First-principles data

According to r²SCAN+rVV10, BaGeSe2 (No. 1) has a formation energy of -1.3 eV/atom. According to r²SCAN+rVV10, KBa3Hf2Nb2O12 (No. 166) (remark: the magnetic order is undecided) has a magnetic moment of 0.0 μB/atom. According to Meep, on r²SCAN+U with the gap of HSE06, neodymium oxytungstate (No. 13) has a wire-grid extinction ratio at 193 nm of 34.7 dB and a wire-grid transmittance at 193 nm of 29 %. At the r2SCAN meta-GGA level, an ordered BeGe0.5Si0.5N2(110) slab (No. 7) (remark: may be polar) shows a surface energy of 2.3 J/m2. According to r²SCAN+rVV10, the (0001) surface of Cs2HfGe2O6 (R-3m) has a surface energy of 1.1 J/m2. At the r2SCAN meta-GGA level, Bi3Ir8Sb5Se6S2 (No. 1) shows a magnetic moment of 0.0 μB/atom. At the r2SCAN meta-GGA level, Li12Mg5Al12 (I-43m) shows a magnetic moment of 0.0 μB/atom. At the r2SCAN meta-GGA level, MnNi2 (No. 141) (remark: the magnetic order is undecided) shows a magnetic moment of 1.6 μB/atom. At the HSE06 hybrid DFT level, Li2AuAlSb2 (I-42d) shows a magnetic moment of 0.0 μB/atom. At the Boltzmann equation in r²SCAN, with Ga's mass set to 27 level, Be2GaF7 (No. 148) (temperature: 300, grain: 20, mass of: Ga, mass: 27.0) shows a share of the lattice thermal conductivity that is tunnelling between modes at 300 K by the Boltzmann equation in r2SCAN, with one element's mass changed of 8.38 %, a share of the heat-carrying phonons' scattering that is by four-phonon collisions at 300 K by the Boltzmann equation in r2SCAN, with one element's mass changed of 17.1 %, a free path beyond which half of the heat is carried at 300 K by the Boltzmann equation in r2SCAN, with one element's mass changed of 6.0 nm, a lattice thermal conductivity along a at 300 K by the Boltzmann equation in r2SCAN, with one element's mass changed of 5.20 W/(m K), a lattice thermal conductivity along b at 300 K by the Boltzmann equation in r2SCAN, with one element's mass changed of 5.20 W/(m K) and a lattice thermal conductivity along c at 300 K by the Boltzmann equation in r2SCAN, with one element's mass changed of 4.84 W/(m K). At the r²SCAN, for the best-conducting or the mean polarisation level, Zr3Nb2 (No. 166) (remark: above a zero of ε1 at 2.14 eV that is too damped to count) shows an energy of the lowest plasmon for the best-conducting or the mean polarisation of 9.93 eV. According to r2SCAN meta-GGA, a Bi4GeO7Te(210) slab (No. 26) has a surface energy of 0.6 J/m2. At the r²SCAN+rVV10 level, ZnSiSb2 (No. 122) shows a shear modulus of 35 GPa and a Young's modulus of 88 GPa. According to r2SCAN meta-GGA, HfTa9Nb2C6 (No. 8) has a shear modulus of 139 GPa and a Young's modulus of 354 GPa. At the r2SCAN meta-GGA level, Sr2EuNb4O8Te (No. 11) shows a bulk modulus of 119 GPa. At the HSE06 hybrid DFT level, CaZnBr4 (Pnma) shows a computed band gap of 4.8 eV.